formula & space group & case & method & result \\
\hline
CdO₃V(100) & Pnma & 14.3 Å film & r²SCAN & surface energy 0.78 J/m² \\
NiRh & I4₁/amd & - & HSEsol & mean Fermi velocity 3.989 10⁵ m/s \\
CdSe & Fm3̄m & substitutional Zr on the Cd site (ZrCd), 1 in 27 & GGA-PBEsol & density of states within about 0.4 eV of the Fermi level 0.113 states/eV per atom \\
Pt₂RbSe₃ & R3̄m & neutral vacant Pt site (VPt) (4-fold site), 24-atom cell & DD-r2SCANH & calculated widest gap near the Fermi level 0.467 eV \\